{"formula": "an O vacancy near the interface of amorphous SiO2 on amorphous InGaZnO4", "case": "0.3 Å into the amorphous SiO2 from interface 1, at a site bonded to 1 In + 1 Si + 1 Zn", "xc": "r²SCAN", "remark": "one site in one model; a nearby site is lower; a lower state of another sort isn't counted; not converged with the cell's size; the same calculation in HSE06 missed its lab check", "Hubbard U of the defect level, U_eff, with q = +1 as the middle charge state [eV]": -0.42}
{"formula": "a-Al2O3 slab with 7.2 surface OH per nm²", "case": "reaction O-H* + Mo(NtBu)2(NMe2)2 → O-Mo(NtBu)2(NMe2)* + HNMe2 (Mo(NtBu)2(NMe2)2 = bis(tert-butylimido)bis(dimethylamido)molybdenum), 2.22 nm² supercell", "xc": "rev-vdW-DF2//r2SCAN+rVV10", "remark": "not checked against measurements; one patch of a glass that a learned potential made; the path is probably at a poor site; the slab has a lower form", "energy of the adsorbed products relative to the separated reactants [eV]": -1.13, "net reaction energy with reactants and products at infinite separation [eV]": -0.03, "energy of desorption of the volatile product [eV]": 1.09}
{"formula": "isolated Cu adatom on Ru(0001) with 25% Au in the top layer", "xc": "RPBE", "remark": "not checked against measurements; the added element's arrangement is assumed", "lowest hopping diffusion barrier [eV]": 0.331}
{"formula": "the reaction NH2* + NH* → NH3* + N* on N/Ti-terminated TiN(100)", "xc": "harmonic transition-state theory on optB88-vdW//rev-vdW-DF2", "remark": "the same calculation in rev-vdW-DF2 missed its lab check on barriers; a lower minimum than the products' lies just after the saddle", "lg(k_rev/s⁻¹) at 300 °C, site-normalised, unit coverages": 11.5}
{"formula": "gas-phase dissociative electron attachment e⁻ + NEtMe → CH3CH2NCH2 + H⁻", "case": "parent molecule: ethylmethylaminyl radical", "xc": "r2SCAN-D4//ωB97X-D3(BJ)", "remark": "not checked against measurements", "0 K thermochemical limit for the reaction [eV]": 0.99}
{"formula": "gas-phase reaction TaO(NMe2)3 → Ta(O)H(NMe2)2 + MeN=CH2", "xc": "PBE0-D3(BJ)", "remark": "not checked against measurements", "ΔH‡ (298 K), one step [kJ mol⁻¹]": 201.5, "entropy change from reactants to transition state at 298 K and 1 bar, one step [J/(mol K)]": -1}
{"formula": "W2N", "sg": "I41/amd", "case": "r2SCAN structure", "xc": "r2SCAN + spin-orbit coupling", "remark": "the lattice has imaginary phonons at 295 K in one or more functionals", "G/A (ballistic) across (001) [×10¹⁵ S/m²]": 0.686, "G/A (ballistic) across (100) [×10¹⁵ S/m²]": 0.852, "G/A (ballistic) across (110) [×10¹⁵ S/m²]": 0.850, "G/A (ballistic) across (101) [×10¹⁵ S/m²]": 0.838, "G/A (ballistic) across (111) [×10¹⁵ S/m²]": 0.844}
{"formula": "amorphous In-Ga-Zn oxide (In:Ga:Zn = 10:1:1)", "case": "O atom (of a hydroxyl; neighbours Zn at 2.13 Å (which has 5 O), In at 2.20 Å (6 O), In at 2.28 Å (5 O); H at 1.003 Å; 1.0 Å from the defect) at interstitial H (charge +1; as a hydroxyl; nearest metals Zn at 2.4 Å, In at 2.6 Å, Ga at 2.6 Å, In at 2.7 Å and In at 2.8 Å)", "xc": "r2SCAN ΔSCF", "remark": "a learned potential made the glass; without the cell's charged background, about 0.2 eV higher per unit of positive charge", "ΔBE(O 1s) relative to the O mean in the defect-free film [eV]": 1.59}
{"formula": "InGaZnO4 with an amorphous structure", "case": "O atom (bonded to 1 In, 1 Ga and 1 Zn; 3.93 Å from the defect) at an O vacancy holding one H (charge +1; as H on metal; the missing O was bonded to 3 In and 1 Zn; nearest metals Zn at 1.8 Å, In at 2.1 Å, In at 2.4 Å, In at 2.5 Å and Ga at 3.6 Å)", "xc": "r²SCAN", "remark": "not checked against measurements; a learned potential made the glass; without the cell's charged background, about 0.2 eV higher per unit of positive charge; with the core hole its sign may differ", "initial-state O 1s core-level shift (CLS) from the mean O binding energy in the defect-free film [eV]": 0.00, "initial-state O 1s core-level binding energy shift relative to the same atom in the defect-free structure [eV]": 0.00}
{"formula": "beta-silicon nitride", "sg": "P6_3/m", "case": "defect pair of P incorporated on the Si sublattice and the N vacancy, charge -1, spin 1/2, on the N site with 3 Si at a mean 1.74 Å, about C1 symmetry, nucleus: Si with 4 N at 1.71 to 1.74 Å, 3.03 Å from the atom with the most spin", "xc": "PBEsol on HSE06 geometries", "remark": "this charge is never the stable one; the isotropic part lacks core polarization", "Si-29 contact hyperfine constant [MHz]": -32.2, "A_dip(²⁹Si) (A∥ = A_iso + 2A_dip) [MHz]": -1.91}
{"formula": "AgTaO3 perovskite", "case": "equilibrium R-3c lattice, pseudocubic axes a, b, c from shortest to longest", "xc": "GGA-PBEsol", "remark": "not checked against measurements", "average cation–anion–cation bond angle between linked octahedra [°]": 158.4, "maximum angular distortion of the unit cell from 90° [°]": 1.1}
{"formula": "clean Si-Co-Si trilayer-terminated CoSi2(111)", "case": "Cl atom (in Cl3Hf; bonded to Hf) of reacted HfCl4 (split into Cl3Hf (on Co and Si) and Cl (on Co and Si)), surface coverage 0.91 nm⁻²", "xc": "r2SCAN ΔSCF on r2SCAN+rVV10 geometries", "remark": "its lab check passed, but had no case like this; other products may be lower", "chlorine 2p3/2 electron binding energy below the Fermi level after calibration against a single experimental peak [eV]": 198.25}
{"formula": "gas-phase reaction Mg(EtCp)2 + NH3 → Mg(EtCp)(NH2) + EtCpH", "xc": "transition-state theory on CCSD(T)//PBE0-D3(BJ)", "remark": "not checked against measurements; the saddle lies below the separated products; the barrier from the reactants' complex may be much higher", "log10 of the pseudo-first-order rate constant in s⁻¹ at 100 Pa of co-reactant and 200 °C": -5.4, "log10 of the pseudo-first-order rate constant in s⁻¹ at 100 Pa of co-reactant and 300 °C": -3.9, "log10 of the pseudo-first-order rate constant in s⁻¹ at 100 Pa of co-reactant and 400 °C": -2.9}
{"formula": "near-interface Si dangling bond (back bonds: 2 Si, 1 O) in a HfO2/SiO2/Si(001) stack", "case": "0.5 Å into the Si from interface 4, the lower (001) face of Si against SiO2, total charge 0, reaction: Si-H + NH3 → Si-NH2 + H2", "xc": "HSE", "remark": "one path at one site in one model; the molecule starts bonded to another atom; not checked against measurements", "Ea (forward) [eV]": 2.67}
{"formula": "WC", "sg": "P-6m2", "case": "free-standing 0.51 nm thick (10-10) film, 4 atomic layers, unlike faces with the top one C-terminated, 300 K, current along [1-210]", "xc": "RPBE on rescaled r2SCAN geometries", "remark": "not checked against measurements; functionals differ widely on its moments", "conductance per unit width in the ballistic limit [G₀/nm]": 9.59, "ballistic Landauer conductance per cross-sectional area G/A [×10¹⁵ S/m²]": 1.46, "Sharvin conductance per unit area relative to the bulk value": 5.32, "conductivity normalised by its bulk value at the same constant τ": 4.92, "percentage of ballistic conductance carried by majority-spin electrons [%]": 47}
{"formula": "clean Si(001)-2×1, strained by −1.5% in its plane", "case": "reaction Sb (second layer) + Si (top layer) → Sb (top layer) + Si (second layer) (direct exchange between the top two layers; the two bonded atoms swap places directly, with no adatom or vacancy to help), 2.29 nm² cell", "xc": "rev-vdW-DF2//r2SCAN+rVV10", "remark": "not checked against measurements", "E_rxn [eV]": -1.21}